Within PBE0-D3(BJ), the gas-phase reaction LaCl2(OiPr) → LaCl2 + OiPr is found to have a La-O distance to the leaving ligand in the reactant of 2.072 Å, a total Wiberg-Mayer bond order to the leaving ligand of 1.18, a relaxed force constant of the bond that breaks of 281 N/m, a Bader charge on the leaving ligand in the reactant of -0.64 e and an electronic dissociation energy to unrelaxed fragments of 497 kJ/mol.